Computed values

According to PBEsol on r²SCAN geometries, the recoil ejection of Cl from the surface of Cl-modified Mo(110) (7.2 Cl nm⁻² added to the bare surface) (kick along the outward normal to the Cl atom, which has 3 Cl-Mo bonds to the surface and is outermost, 0.84 nm² cell at 0 K) (remark: the same calculation in r2SCAN missed its lab check on differences between elements' cohesive energies) has a vertical dissociation energy for removing a neutral chlorine atom at fixed geometry of 4.47 eV.
At the HSE06 on r²SCAN geometries level, the recoil ejection of OH from the surface of fluorinated monoclinic HfO2(001), with 7.6 bridging F per nm², then modified (added HF: 0.9 per nm²) (kick along the outward normal to the group OH as a whole, which has 2 O-Hf bonds to the surface and whose O lies 0.96 Å below the highest atom, 1.06 nm² cell at 0 K) (remark: not checked against measurements) shows an unrelaxed binding energy of OH (cost of removal as a neutral unit, all atoms fixed) of 6.28 eV.
At the r²SCAN+rVV10 on r²SCAN geometries level, the recoil ejection of CuS from the surface of S-modified Cu(111) (1.5 S nm⁻² added to the bare surface) (kick along the outward normal to the group CuS as a whole with ligands that it shared with its neighbours, which has 9 Cu-Cu and 2 S-Cu bonds to the surface and whose Cu lies 1.60 Å below the highest atom, 0.66 nm² cell at 0 K) (remark: the same calculation in r2SCAN missed its lab check on differences between elements' cohesive energies) shows an unrelaxed binding energy of CuS (cost of removal as a neutral unit, all atoms fixed) of 6.64 eV.
At the PBEsol on r²SCAN geometries level, the recoil ejection of Br from the surface of HBr-modified a-InGaZnO4 (6.0 HBr per nm² added to the bare surface) (kick along the outward normal to the Br atom, which has 1 Br-Zn bond to the surface and is outermost, 1.16 nm² cell at 0 K) (remark: not checked against measurements; a learned potential made the glass) shows a vertical dissociation energy for removing a neutral bromine atom at fixed geometry of 3.91 eV.
According to r²SCAN+rVV10 on r²SCAN geometries, the recoil ejection of SiF2 from the surface of α-cristobalite SiO2(101) with 4.9 F per nm², then modified (O replaced by 2 F: 0.6 per nm²) (kick along the outward normal to the group SiF2 as a whole, which has 2 Si-O bonds to the surface and whose Si lies 1.00 Å below the highest atom, 1.63 nm² cell at 0 K) (remark: not checked against measurements) has an unrelaxed binding energy of SiF2 (cost of removal as a neutral unit, all atoms fixed) of 10.75 eV.
According to RPBE on r²SCAN geometries, the recoil ejection of F from the surface of fluorinated (-111) facet of m-ZrO2 carrying 18.0 F per nm² (kick 25° from the outward normal at a random open azimuth to the F atom, which has 1 F-Zr bond to the surface and is outermost, 1.33 nm² cell at 0 K) (remark: not checked against measurements) has a vertical dissociation energy for removing a neutral fluorine atom at fixed geometry of 6.31 eV.
According to r²SCAN+rVV10 on r²SCAN geometries, the recoil ejection of AlF2 from the surface of fluorinated α-Al2O3(0001), with 15.3 bridging F per nm², then modified (O replaced by 2 F: 1.5 per nm²) (kick along the outward normal to the group AlF2 as a whole, which has 3 Al-F bonds to the surface and whose Al lies 1.10 Å below the highest atom, 1.37 nm² cell at 0 K) (remark: not checked against measurements) has an unrelaxed binding energy of AlF2 (cost of removal as a neutral unit, all atoms fixed) of 8.76 eV.
At the r²SCAN+rVV10 on r²SCAN geometries level, the recoil ejection of GeCl from the surface of Cl/Si0.5Ge0.5(100)-(2×1) at a coverage of 1 Cl per dimer atom (kick 50° from the outward normal at a random open azimuth to the group GeCl as a whole, which has 2 Ge-Ge and 1 Ge-Si bonds to the surface and whose Ge lies 2.05 Å below the highest atom, 1.22 nm² cell at 0 K) (remark: not checked against measurements) shows an unrelaxed binding energy of GeCl (cost of removal as a neutral unit, all atoms fixed) of 5.34 eV.
At the RPBE on r²SCAN geometries level, the recoil ejection of N from the surface of AlN(0001) with OH on three in four of the top Al atoms and H2O on the rest (kick along the outward normal to the N atom, which has 4 N-Al bonds to the surface and lies 2.87 Å below the highest atom, 1.00 nm² cell at 0 K) (remark: not checked against measurements) shows a vertical dissociation energy for removing a neutral nitrogen atom at fixed geometry of 10.50 eV.
At the RPBE on r²SCAN geometries level, the recoil ejection of AlBr from the surface of Br-modified Al(110) (1.1 Br nm⁻² added to the bare surface) (kick along the outward normal to the group AlBr as a whole, which has 7 Al-Al bonds to the surface and whose Al lies 2.32 Å below the highest atom, 0.90 nm² cell at 0 K) (remark: the same calculation in r2SCAN missed its lab check on differences between elements' cohesive energies) shows an unrelaxed binding energy of AlBr (cost of removal as a neutral unit, all atoms fixed) of 1.82 eV.
According to r²SCAN+rVV10 on r²SCAN geometries, the recoil ejection of SiBr from the surface of (100) face of silicon, 2×1 reconstructed and covered with one hydrogen per dimer atom, after 5.1 hydrogen atoms per square nanometer are swapped for bromine (kick along the outward normal to the group SiBr as a whole, which has 3 Si-Si bonds to the surface and whose Si lies 2.08 Å below the highest atom, 1.18 nm² cell at 0 K) (remark: the same calculation in r2SCAN missed its lab check on differences between elements' cohesive energies) has an unrelaxed binding energy of SiBr (cost of removal as a neutral unit, all atoms fixed) of 6.52 eV.
According to PBEsol on r²SCAN geometries, the recoil ejection of F from the surface of initially bare cubic TaN(100), then modified (N replaced by 3 F: 2.6 per nm²) (kick along the outward normal to the F atom, which has 1 F-Ta bond to the surface and is outermost, 0.77 nm² cell at 0 K) (remark: not checked against measurements) has a vertical dissociation energy for removing a neutral fluorine atom at fixed geometry of 6.32 eV.